triclinic Hg3Nb2O2F8 [#1] / r²SCAN+rVV10 / mass density: 6.59 g cm⁻³ / E_compound − E_competing phases: 15 meV atom⁻¹ / cohesive energy: 4.45 eV atom⁻¹
cubic NaHgSb [#216] / DFT (r2SCAN) / atomic volume: 27.9 Å3/atom
HIO [Pnma] / r²SCAN+D4 / calculated direct band gap: 1.09 eV
hexagonal LiCl [#186] / TASK / calculated Eg^dir − Eg (TASK): 0.00 eV